Cr2ZrTe4 [C2/m, monoclinic] by r²SCAN+rVV10 → Te 5p electron count per atom (filled states) 4.5, centroid of the occupied Te 5p PDOS (EF = 0) -3.45 eV
Sc3GaAl2 [P4/mmm, tetragonal] by DFT (r2SCAN) → Al 3p electron count per atom (filled states) 2.4, centroid of the occupied Al 3p PDOS (EF = 0) -2.79 eV
Na2InPuBr6 [R3, rhombohedral] by r²SCAN+U → Br 4p electron count per atom (filled states) 5.5, VBM-referenced center of mass of the occupied Br 4p partial DOS -2.27 eV
MgOsO4 [Cmmm, orthorhombic] by DFT (r2SCAN) → Os 5d electron count per atom (filled states) 5.1, VBM-referenced center of mass of the occupied Os 5d partial DOS -4.93 eV, O 2p electron count per atom (filled states) 4.9, VBM-referenced center of mass of the occupied O 2p partial DOS -4.22 eV
La2GaGe2 [C2/m, monoclinic] by DFT (r2SCAN) → La 5d electron count per atom (filled states) 2.1, centroid of the occupied La 5d PDOS (EF = 0) -2.13 eV, La 4f electron count per atom (filled states) 0.2, centroid of the occupied La 4f PDOS (EF = 0) -1.49 eV, Ga 4s electron count per atom (filled states) 1.0, centroid of the occupied Ga 4s PDOS (EF = 0) -6.84 eV
In4ICl3 [Cmmm, orthorhombic] by r²SCAN+rVV10 → In 5s electron count per atom (filled states) 1.9, VBM-referenced center of mass of the occupied In 5s partial DOS -3.23 eV, In 5p electron count per atom (filled states) 0.8, I 5p electron count per atom (filled states) 5.2, VBM-referenced center of mass of the occupied I 5p partial DOS -3.07 eV, Cl 3p electron count per atom (filled states) 5.4
Ta2NiB3 [Fmmm] by DFT (r2SCAN) → Ta 5d electron count per atom (filled states) 3.9, centroid of the occupied Ta 5d PDOS (EF = 0) -3.48 eV, Ni 3d electron count per atom (filled states) 8.7, centroid of the occupied Ni 3d PDOS (EF = 0) -3.07 eV, B 2p electron count per atom (filled states) 2.6, centroid of the occupied B 2p PDOS (EF = 0) -4.76 eV
Zr2ZnGa [P4/mmm] by DFT (r2SCAN) → Zr 4d electron count per atom (filled states) 3.3, centroid of the occupied Zr 4d PDOS (EF = 0) -1.79 eV, Zn 3d electron count per atom (filled states) 9.9, centroid of the occupied Zn 3d PDOS (EF = 0) -7.32 eV, Ga 4s electron count per atom (filled states) 1.2, centroid of the occupied Ga 4s PDOS (EF = 0) -6.80 eV
HgGa2Se2 [R-3m, rhombohedral] by r²SCAN+rVV10 → Hg 5d electron count per atom (filled states) 10, VBM-referenced center of mass of the occupied Hg 5d partial DOS -5.11 eV, Ga 4s electron count per atom (filled states) 1.1, VBM-referenced center of mass of the occupied Ga 4s partial DOS -6.79 eV, Ga 4p electron count per atom (filled states) 1.8, Se 4p electron count per atom (filled states) 4.4
La3P2S [Immm] by r²SCAN+rVV10 → La 5d electron count per atom (filled states) 1.9, La 4f electron count per atom (filled states) 0.2, centroid of the occupied La 4f PDOS (EF = 0) -2.34 eV, P 3p electron count per atom (filled states) 3.8, centroid of the occupied P 3p PDOS (EF = 0) -2.46 eV, S 3p electron count per atom (filled states) 4.6
CuIn [P6/mmm, hexagonal] by DFT (r2SCAN) → Cu 3d electron count per atom (filled states) 9.7, centroid of the occupied Cu 3d PDOS (EF = 0) -3.56 eV, In 5s electron count per atom (filled states) 1.3, centroid of the occupied In 5s PDOS (EF = 0) -5.77 eV, In 5p electron count per atom (filled states) 2.3, centroid of the occupied In 5p PDOS (EF = 0) -3.44 eV
C8H3NOS2 [P21/c, monoclinic] by r²SCAN+rVV10 → N 2p electron count per atom (filled states) 3.5, VBM-referenced center of mass of the occupied N 2p partial DOS -3.62 eV, S 3p electron count per atom (filled states) 3.8, VBM-referenced center of mass of the occupied S 3p partial DOS -3.58 eV
Ti4GaSiN2 [P-6m2, hexagonal] by DFT (r2SCAN) → Ti 3d electron count per atom (filled states) 2.8, centroid of the occupied Ti 3d PDOS (EF = 0) -2.81 eV, Ga 4s electron count per atom (filled states) 1.2, centroid of the occupied Ga 4s PDOS (EF = 0) -6.34 eV, Ga 4p electron count per atom (filled states) 2.3, centroid of the occupied Ga 4p PDOS (EF = 0) -3.01 eV
Ce5CuSn3 [P63/mcm] by DFT (r2SCAN) → Ce 5d electron count per atom (filled states) 2.1, centroid of the occupied Ce 5d PDOS (EF = 0) -1.63 eV, Ce 4f electron count per atom (filled states) 1.1, centroid of the occupied Ce 4f PDOS (EF = 0) -0.42 eV, Cu 3d electron count per atom (filled states) 9.7, centroid of the occupied Cu 3d PDOS (EF = 0) -2.91 eV
Lu6FeSb2 [P-62m] by DFT (r2SCAN) → Sb 5s electron count per atom (filled states) 1.4, centroid of the occupied Sb 5s PDOS (EF = 0) -10.00 eV, Sb 5p electron count per atom (filled states) 3.8, centroid of the occupied Sb 5p PDOS (EF = 0) -3.21 eV
Nb3Te4 [C2/m, monoclinic] by DFT (r2SCAN) → Nb 4d electron count per atom (filled states) 4.3, centroid of the occupied Nb 4d PDOS (EF = 0) -2.36 eV, Te 5s electron count per atom (filled states) 1.7, centroid of the occupied Te 5s PDOS (EF = 0) -11.93 eV, Te 5p electron count per atom (filled states) 4.2, centroid of the occupied Te 5p PDOS (EF = 0) -3.66 eV